Computed values

| crystal | symmetry | functional | ΔE_f [eV/atom] |
|---|---|---|---|
| MnBeF4 | I41/a, #88 | r2SCAN+U | -3.22 |